{"formula": "SnGeCSiO8", "sg": "Imm2", "xc": "PBEsol", "remark": "doubtful: the cell and its end members may not have kept one structure", "energy of mixing from SnGe2SiO8 and SnC2SiO8 in the Imm2 structure [meV/atom]": 192.9}
{"formula": "B1 sodium bromide", "case": "(110) face, 8.4 Å thick film", "xc": "PBE", "remark": "doubtful: it includes the strain energy of another functional's geometry", "surface energy [J/m2]": 0.25, "experiment": "NaBr (Fm-3m): surface energy 0.178 J/m² ((001) face, extrapolated to 0 K, cleavage or contact angle)"}